DFT results

r2SCAN meta-GGA gives TiNi3 [P6_3/mmc] a formation energy of -0.46 eV/atom. When TiNi3 (hexagonal, P63/mmc) is measured, the formation enthalpy is -139.3 kJ/mol (298 K).
r²SCAN+rVV10 predicts that Cs2PdPb4 [I4/mcm] has a formation energy of -0.34 eV/atom.
r²SCAN+U predicts that Na4Li6Cr5F24 [Fddd] has a formation energy of -3.06 eV/atom.
r²SCAN+rVV10 predicts that cubic BaSnO3 [Pm-3m] has a formation energy of -2.56 eV/atom.
r²SCAN+rVV10 predicts that anti-Th3P4-type Gd4Bi3 has a formation energy of -0.96 eV/atom.
r2SCAN meta-GGA predicts that Li2OsNbO6 [R3] has a formation energy of -2.13 eV/atom.
r2SCAN meta-GGA predicts that LiPt2Ga4 [P4/mmm] has a formation energy of -0.46 eV/atom.
DFT (PBE) predicts that SrRu2As2 [I4/mmm] has a formation energy of -0.66 eV/atom.